DFT results

crystal & space group & case & theory & remark & result \\
\hline
orthorhombic BaPb$_2$F$_6$ & Immm, orthorhombic & - & r2SCAN+rVV10 & - & electron effective mass m* 0.80 mₑ \\
monoclinic LaAlSeS & Pm, monoclinic & - & HSE06 & - & calculated E$_g$ (direct) 1.373 eV \\
orthorhombic Ba$_2$MgCd$_3$Ge$_4$ & C222, orthorhombic & - & PBEsol & - & mean density of states in a window of roughly ±0.4 eV centred on E$_F$ 0.341 states/eV per atom; isotropic shear modulus μ (Hill approximation) 27.04 GPa; aggregate Young's modulus Y (VRH) 69.21 GPa; highest Γ-point phonon frequency of the simulation cell 239.0 1/cm; formation energy referenced to the I4/mmm phases of BaMg$_2$Ge$_2$ and BaCd$_2$Ge$_2$ -6.635 meV/atom; Poisson's ratio (Hill) 0.280 \\
cubic V$_7$Ge & Pm$\bar{3}$, cubic & - & PBEsol & - & cell parameter a 4.706 Å; mass density 6.837 g/cc; mean NN distance 2.379 Å \\
alpha-PbO2-type TiO$_2$ & - & (001)-plane biaxial strain: -1.5% & PBEsol+DMFT & - & largest persistent d-electron local moment in the paramagnet 0.027 μ_B; largest unscreened (instantaneous) d-shell local moment 1.155 μ_B \\
trigonal LuZrSbO$_6$ & P312, trigonal & - & r²SCAN & without LO-TO splitting & highest Γ-point phonon frequency 669 1/cm \\
tetragonal MgZn$_4$O$_5$ & I$\bar{4}$m2, tetragonal & - & r²SCAN & - & minimum optical phonon frequency ω$_{min}$ at the Γ point (imaginary modes negative) 89.48 1/cm; average κ$_L$ at 300 K 31.58 W/(m·K); lattice thermal conductivity κ$_⊥$ (normal to c) at 300 K 35.31 W/(m·K); average κ$_L$ at 300 K (isotopically pure) 34.21 W/(m·K) \\
PdCd & Pnma & - & HSE06 & - & calculated energy band gap 0.0 eV \\
TaNbV3 & Cm & at 12 GPa & PBEsol & - & V/N 14 A^3/atom \\
tetragonal Zr$_2$CuAs$_4$ & P$\bar{4}$m2, tetragonal & - & LDA & - & B$_0$ 126 GPa \\
orthorhombic KRbF$_4$ & Cmmm, orthorhombic & - & vdW-DF3-opt2 & - & V/N 17 A^3/atom \\
rhombohedral Ba$_2$SrLu$_4$O$_9$ & R3, rhombohedral & - & HSE06 & - & calculated energy band gap 5.1 eV \\